DFT results

We ran HSE06 on Sr₂Ga₂O₅ (Immm, No. 71) and found that its calculated direct band gap is 3.743 eV.
We ran GFN1-xTB (tight binding) on Cu₇Pb (Fm3̄m, No. 225) and found that its vL (polycrystal) is 3.366 km/s, its aggregate shear-wave velocity VS is 1.473 km/s and its θD from the mean sound velocity is 198.4 K.
We ran HSE06 on divanadium pentoxide (Pnma, No. 62) and found that its calculated energy gap is 3.5 eV. Experimentally, V2O5 (Pmmn) has a band gap of 2.34 eV.
When Sr₂AuAl (Amm2, No. 38) is calculated with PBEsol (remark: without LO-TO splitting), the highest phonon wavenumber at q = 0 (without LO–TO splitting) is 271 1/cm.
When hafnium oxysulfide (P2₁3, No. 198) (uniaxial [001] strain of +3%, laterally clamped) is calculated with r²SCAN, the frequency of the lowest Γ-point optical mode (negative values denote imaginary frequencies) is 101.1 1/cm, the average ε∞ is 6.469 and the direction-averaged n(0) is 2.543.
When BaIn₂ (Imma, No. 74) is calculated with HSE06, the calculated energy gap is 0.0 eV.
When Y2MnZn4Ga3 (P-4m2) is calculated with PBEsol+SOC, the net magnetic moment μ is 0.4 μ_B/atom.
We ran HSE06@PBE on ZrSnSe₂S₂ (P4̄, No. 81) (pressurized to 4.5 GPa) and found that its calculated direct band gap is 1.803 eV.
When C₃IN (P2₁/m, No. 11) (in the C₃BrN lattice) is calculated with HSE06+D3, the calculated direct band gap is 4.190 eV and the orientationally averaged effective hole mass (harmonic average) is 1.769 m₀.
When LaSm3N4 (Pm-3m) is calculated with HISS, the largest atomic spin magnetic moment is 4.954 μ_B.
We ran r²SCAN on GdNiIn₂ (Cmcm, No. 63) and found that its net magnetic moment μ is 1.8 μ_B/atom.
We ran LDA on Sn₂Nb₂O₇ (C2/m, No. 12) and found that its V/N is 13 A^3/atom.